With ωB97X-D3(BJ), we obtain for gaseous ZrCp(NMe2)3⁺ (doublet, cation of: (cyclopentadienyl)tris(dimethylamido)zirconium) a smallest ∠(N–Zr–N) of 103 deg and a max. bond angle N-Zr-N of 111 deg.